Calculated properties

With r²SCAN, we obtain for tetragonal Y<sub>2</sub>ZrPt<sub>9</sub> [P4/mmm, tetragonal] a plasma frequency of 3.99 eV, a rms Fermi velocity of 4.44 ×10⁵ m/s, a resistivity times mean free path of 15.8 ×10⁻¹⁶ Ω m², a lowest plasma frequency of 3.82 eV, a highest plasma frequency of 4.08 eV and a resistivity times mean free path along best axis of 15.1 ×10⁻¹⁶ Ω m². With r²SCAN, we obtain for monoclinic NiPt<sub>8</sub>Au<sub>2</sub> [C2/m, monoclinic] a calculated band gap with spin-orbit coupling of 0.00 eV. Calculations on rhombohedral CoCrO<sub>3</sub> [R-3, rhombohedral] with r²SCAN+U yield a bulk modulus of 232 GPa. Calculations on cubic TiNiSb [F-43m, cubic] with r²SCAN yield a plasma frequency of 2.30 eV, a rms Fermi velocity of 2.19 ×10⁵ m/s and a resistivity times mean free path of 21.8 ×10⁻¹⁶ Ω m². With r²SCAN, we obtain for Ni9InGe2 [P4/mmm] (remark: metallic, and in good metals electrons carry most of the heat) a bulk over shear modulus of 2.28, a longitudinal sound speed of 5.76 km/s, a transverse sound speed of 3.03 km/s, a mean sound speed of 3.39 km/s, a Debye temperature of 447 K and a minimum lattice thermal conductivity of 1.3 W/(m K). Calculations on PbSiF6 [R-3m] with r²SCAN yield an electrons per atom (filled shells, Pb 6s) of 1.9, a band centre from the valence band top (filled shells, Pb 6s) of -3.52 eV, an electrons per atom (filled shells, Pb 6p) of 0.6, a band centre from the valence band top (filled shells, Pb 6p) of -3.22 eV, an electrons per atom (filled shells, Si 3p) of 0.6 and a band centre from the valence band top (filled shells, Si 3p) of -4.43 eV. With r²SCAN, we obtain for tetragonal Mg<sub>2</sub>CuIn [I4/mmm, tetragonal] a mean Bader basin volume (Mg) of 6.8 Å³, a mean Bader basin volume (Cu) of 25.6 Å³ and a mean Bader basin volume (In) of 35.6 Å³. With r²SCAN, we obtain for tetragonal Sc<sub>4</sub>FeRu [P4/mmm, tetragonal] a states at the Fermi level per eV per atom of its element (Sc 3d) of 0.39, a states at the Fermi level per eV per atom of its element (Fe 3d) of 1.18 and a states at the Fermi level per eV per atom of its element (Ru 4d) of 0.079.